Calculated properties

Ag2CdZrS4 in I-42m, -0.5% biaxial strain in the (100) plane / mBJ / calculated band gap: 1.9 eV
BaBe2PAs in No. 107 / MN12-SX / calculated band gap: 0.5 eV